Computed values

BaSi2O2N2 (100) (space group Pbcn) by r2SCAN => E_surf 0.74 J/m²
Tl2TeCl6 (space group Fm-3m) by r2SCAN+rVV10 => calculated E_gap 2.59 eV
Mg2CrO5 (space group C2/m) by r2SCAN => K_0 55 GPa
MnCo3B2 (space group Fmm2), (101) surface by r2SCAN => E_surf 2.65 J/m²
Ba3MgAu5 (space group Pmmn) by r2SCAN => G 16 GPa, Young's modulus (Y) 44 GPa
Sc2WO6 (space group P42/mnm) by r2SCAN => density 5.82 g/cm^3, energy relative to competing phases 9 meV per atom, crystal binding energy relative to isolated atoms 6.87 eV/atom
Ba2CaMoO6 (space group I4/m) by r2SCAN => r2SCAN electronic dielectric constant 4.44
MgHgAl (space group P-3m1) by r2SCAN => density 6.83 g/cm^3, energy relative to competing phases 187 meV per atom, crystal binding energy relative to isolated atoms 1.89 eV/atom, DOS(E_F) 0.43 per eV per atom